Calculations on the recoil ejection of H2O from the surface of hydroxylated monoclinic HfO2(-111), with 2.3 terminal OH, 2.3 bridging OH and 2.3 H2O per nm² (individual trajectory after a 1.59 eV surface-normal kick toward the vacuum on H2O as a whole, linked to the slab by 1 O–Hf bond, its O located 0.25 Å below the uppermost atom, 1.31 nm² cell at 0 K) with r2SCAN molecular dynamics (remark: may be off, as the trajectory didn't conserve energy well) yield a maximum pull-back force F_max(H2O) of 1.10 eV/Å, an outward z-displacement of H2O at the point of maximum force of 0.41 Å, an off-normal angle of the H2O trajectory as it gets clear of the surface of 24 deg, a lateral center-of-mass kinetic energy of H2O upon detachment from the surface of 0.04 eV, an internal kinetic energy E_kin,int of H2O on clearing the surface of 0.00 eV and a substrate kinetic energy as H2O escapes from the surface of 0.12 eV.